Calculated properties

When the point defect V<sub>Te</sub><sup>0</sup> (site 2 of 6) in Bi1 Sb3 Te6 (No. 8) (supercell size: 30 atoms, reference: pure elements) is calculated with PBEsol+D3(BJ) (remark: doubtful: it includes the strain energy of another functional's geometry), the ΔE<sub>f</sub> is 1.95 eV.

When Pt4 Ru1 (No. 71) is calculated with PBE, the mean density of states in a window of roughly ±0.2 eV centred on E<sub>F</sub> is 1.289 states/eV per atom.

We ran r2SCAN on Ge1 Ir1 Pd1 (No. 129) and found that its unit cell dimension a is 3.891 Å and its unit-cell parameter c is 6.255 Å.

When the point defect V<sub>P</sub><sup>0</sup> (next to 3 Al and 1 In) in Al4 As2 In1 P3 (No. 8) (simulation box of 30 atoms) is calculated with SCAN (remark: doubtful), the M<sub>tot</sub> per cell is 0.333 Bohr magnetons and the largest local magnetic moment (spin contribution) is 0.030 Bohr magnetons.